compound; system; functional; remark; result
SiMe3(OMe) adsorbed on amorphous SiO2 with 2.1 OSiMe3 and 2.1 OH per nm²; coverage 0.69 per nm², intact; r2SCAN+rVV10; one small patch, and a learned potential made the glass; "shortest O-H···O hydrogen bond length, from surface H to acceptor O 1.64 Å; maximum change in Si–O bond length upon adsorption 0.025 Å; maximum change in Si–C bond length upon adsorption -0.014 Å; maximum change in C–O bond length upon adsorption 0.010 Å"
Ti(NMe2)4 adsorbed on β-Si3N4(0001) with 6.0 OH and 6.0 NH per nm²; coverage 0.67 per nm², intact; r2SCAN+rVV10; "the surface is metastable, as it has a lower form; at best metastable, as a reacted form is lower in r2SCAN+rVV10"; "minimum H-bond length, surface O-H···N (H···acceptor distance) 1.58 Å; maximum change in Ti–N bond length upon adsorption 0.083 Å; maximum change in C–N bond length upon adsorption 0.021 Å; maximum change in C–H bond length upon adsorption -0.010 Å"